First-principles data

According to r2SCAN, TiPt₈(100) surface (I4/mmm, #139) (12.4 Å thick layer) has a surface energy of 2.31 J/m2.
According to LDA, InAl₂NP₂(100) surface (Imm2, #44) (9.4 Å thick layer) (remark: doubtful: it includes the strain energy of another functional's geometry) has a surface energy of 1.06 J/m2.
At the PBEsol level, Ta₉V₃Nb₂ (P1, #1) shows a density of states within about 0.4 eV of the Fermi level of 1.407 states/eV per atom and an energy of mixing from Ta6Nb and V6Nb in the R-3 structure of 30.20 meV/atom.
At the optPBE-vdW level, the (001) surface of InSnSe3 (P-1) (21.6 Å film) (remark: doubtful: it includes the strain energy of another functional's geometry) shows a surface energy of 0.36 J/m2.
At the r2SCAN+SOC level, a neutral missing Ir atom (v_Ir) (site 1 of 3) in Y₂Ir₄GeSi₃ (P4̄m2, #115) (cell size N_atoms = 30) shows a density of states within about 0.4 eV of the Fermi level of 0.453 states/eV per atom.
At the BEEF-vdW level, a neutral Al antisite on the Cu site (Al_Cu) in Ag₂CuAl₂ (Imm2, #44) (cell size N_atoms = 35) shows a density of states within about 0.4 eV of the Fermi level of 0.301 states/eV per atom.
According to mBEEF, Zn substituting for Sn in rutile SnO2 (P42/mnm) (1 in 8) has a net spin moment of the cell of 1.969 μB and a largest spin moment on one atom of 0.254 μB.
According to PBEsol, a (101) film of Mg₂Pt₄Pd₂B (t_film ≈ 9 Å, surface ∥ parent {111}_cubic, outermost Mg → Cd) has a work function of 5.17 eV.
According to PBEsol, CoNi₅Cu₄ (P4/mmm, #123) has a volume of 10.7 Å³/atom.
At the PBEsol level, CsHO(100) surface (Pnma, #62) (4.4 Å thick layer) shows a surface energy of 0.18 J/m2.
At the rev-vdW-DF2 level, Hf₃CSb(100) surface (Cmcm, #63) (7.0 Å thick layer) shows a work function of 3.55 eV.
At the PET-MAD-S 1.6 (machine-learned potential) level, La₂PdPtGa₄Al₈ (I4/mmm, #139) shows a bulk modulus of 86 GPa.
At the r2SCAN level, Hf₂RePt (Cmmm, #65) shows a bulk modulus of 206 GPa.
According to r2SCAN, a neutral missing F atom (v_F) (site 1 of 3) in Mn₃ZnF₈ (C222, #21) (36-site supercell, all Δμ = 0 relative to the elemental phases) (remark: not the ground state) has a formation energy of 5.61 eV.
According to HSE06, BaCaCdAsBi(010) surface (Cmc2₁, #36) (9.3 Å thick layer) has an electron affinity of 1.96 eV.
According to r2SCAN, MgCd₂SSe₂(100) surface (Cmc2₁, #36) (6.3 Å thick layer) has a surface energy of 0.40 J/m2.